Crystal	System	Theory	Remark	Vertical level above valence band of monolayer WS2 (charge 0 to -1) [eV]	Reorganization energy in the final charge state, q = 0 → -1 [eV]	Mass-weighted displacement ΔQ between charge states 0 and -1 [amu^½ Å]
O dangling bond backed by one Hf near the amorphous HfO2/monolayer WS2 interface	2.0 Å into the amorphous HfO2 from interface 1	HSE06+D3(BJ)	one site in one model; a metastable level; this method missed its lab check	1.85	1.44	5.4